With r2SCAN+rVV10, we obtain for La6Au2ON in P21/c a states at the Fermi level per eV per atom of its element (La 5d) of 0.76, a states at the Fermi level per eV per atom of its element (La 4f) of 0.073, a states at the Fermi level per eV per atom of its element (Au 5d) of 0.087, a states at the Fermi level per eV per atom of its element (O 2p) of 0.025 and a states at the Fermi level per eV per atom of its element (N 2p) of 0.049.

Calculations on ScRh6SiAs3 in P-6m2 with r2SCAN yield an interband ε2 (3 eV) of 16 and an interband ε2 (5 eV) of 9.8.

With HSE06, we obtain for BaSc2(SeO3)4 in P-1 a theoretical band gap of 5.64 eV.

Calculations on Zr2Nb2Ru in I4/mmm with r2SCAN yield a states at the Fermi level of 0.93 per eV per atom.